formula  space group  method  result
Pb6SSe2Te3  C2  DFT (PBE)  cell volume per atom 32.4 Å³/atom
Ge2SbScTe5  P3m1  rev-vdW-DF2  ΔEf -0.42 eV/atom